Formula; Symmetry; Case; Theory; Calculated energy band gap [eV]
CuYOS; R3m; (11-20) face, film thickness 9.5 Å; HSEsol; 2.70
LiPd; -; (11-20) film, about 10 Å thick, with Cd for the outermost Li; DFT (PBEsol); 0.00